Simulation summary

PBE+D3(BJ) gives antifluorite Li2S (Fm-3m) a mean electron mass of 0.39 m_e.
DFT-PBEsol gives LaCuOSe (P4/nmm) (on the lattice of LaCuOS) a mean distance to the nearest neighbour of 2.384 Å and a mean distance from the Se site to its 4 nearest neighbours of 2.442 Å.
MACE-MPA-0+D3(BJ) (machine-learned potential) predicts that Ca2ZrPbO6 (P4/mmm) has an energy of formation of -2.49 eV/atom.
PET-OMAD-S+D3(BJ) (machine-learned potential) predicts that ordered GaTe0.25Se0.25S0.5 (P3m1) (+1% uniaxial strain along [1-100]) has a volume of 22.7 Å³/atom.
PET-MAD-S 1.6 (machine-learned potential) predicts that Hg2Mg4Se3Te3 (P3m1) has a shear modulus (Hill average) of 13.99 GPa, a Young's modulus (Hill average) of 37.74 GPa, an elastic constant C11 of 61.54 GPa, an elastic constant C12 of 34.28 GPa, an elastic constant C13 of 28.63 GPa and an elastic constant C33 of 69.05 GPa.
rigid-ion Morse (force field) gives MgZn2O3 (Cm) (+1% biaxial strain in the (001) plane) a volume of 11.8 Å³/atom.
HSE06@PBE predicts that Li2GaAlO4 (C2/m) (+1% biaxial strain in the (001) plane) has a calculated smallest direct gap of 6.413 eV.
DFT-PBEsol gives phenacite-type Ge3N4 (started as P63) an energy relative to the P31c structure of 1.94 meV/atom.
PW91 predicts that BiTe (Fm-3m) has a density of states within about 0.2 eV of the Fermi level of 0.804 states/eV per atom and a mean Fermi velocity of 11.74 10⁵ m/s.
DFT-PBE gives Mn2Fe3PdNi4 (P4mm) (+1.5% uniaxial strain along [110], other dimensions held) a density of states within about 0.2 eV of the Fermi level of 0.797 states/eV per atom, a spin polarisation near the Fermi level of -53.73 %, a largest spin moment on one atom of 3.565 μB, an energy relative to the unstrained cell of 1.876 meV/atom and a uniaxial stress, positive in tension of 3.185 GPa.
DFT-PBE gives a sheet of Cd2AsI (on the lattice of Cd2AsBr) a lowest optical phonon at the zone centre (negative if imaginary) of 34.21 cm⁻¹.
DFT-r2SCAN predicts that monoclinic CoGe (C2/m) (+2.4% biaxial strain in the (001) plane) has a volume of 13.4 Å³/atom.
r2SCAN+rVV10 gives CaAlSiH (P3m1) a volume of 17.3 Å³/atom.
DFT-PBEsol predicts that NaMnP (P4/nmm) has a density of states within about 0.2 eV of the Fermi level of 0.523 states/eV per atom, a spin polarisation near the Fermi level of -34.66 %, a shear modulus (Hill average) of 34.59 GPa, a Young's modulus (Hill average) of 84.23 GPa, an elastic constant C11 of 107.8 GPa and an elastic constant C12 of 73.01 GPa.
DFT-r2SCAN predicts that IrAl2 (I4/mmm) has a density of 9.634 g/cm³, a mean distance to the nearest neighbour of 2.622 Å, a lattice constant a of 3.243 Å, a lattice constant c of 8.072 Å and a mean distance from the Ir site to its 14 nearest neighbours of 2.824 Å.
DFT-PBE gives Tm3Fe13C2 (P6/mmm) a lattice constant a of 5.011 Å and a lattice constant c of 10.72 Å.